interstitial C diffusion along the (101) twin boundary in MnP-type NiSi by RPBE (remark: not checked against measurements; some host atoms leave their sites in the lowest form) -> segregation energy from the same defect in bulk NiSi (negative if bound) -1.26 eV